Calculations on bixbyite In2O3 [Ia-3] (+3% biaxial strain in the (111) plane, other dimensions held) with DD-r2SCANH yield a calculated direct band gap of 3.032 eV. When unstrained In2O3 (cubic, Ia-3) is measured, the band gap is 2.8 eV (direct). Calculations on GaAlMg3O6 [#160] with PBEsol (remark: without LO-TO splitting) yield an ω_max(Γ) of 695 cm^-1. Calculations on Bi5Al2Ga3 [#119] with PET-OMAD-S (machine-learned potential) yield a minimum optical phonon frequency ω_min at the Γ point (imaginary modes negative) of 29.09 cm^-1. With HSE06, we obtain for InLa2NaTe4 [#10] a formation enthalpy of -1.42 eV per atom. Calculations on La2SrBaSe6 [#8] with HSE12+SOC yield a calculated energy gap of 3.36 eV. With r2SCAN, we obtain for InAg2Sm [#139] a net magnetic moment μ of 0.00 μB/atom. With HSE06, we obtain for Li4K2AsSb [#25] a minimum optical phonon frequency ω_min at the Γ point (imaginary modes negative) of 64.35 cm^-1. With B3LYP+SOC, we obtain for TiAg4Te2S2 [#5] a highest Γ-point phonon frequency of the simulation cell of 369.4 cm^-1 and a ΔE_mix vs. I-42m Ag4TiTe4 and I-42m Ag4TiS4 of 3.092 meV per atom.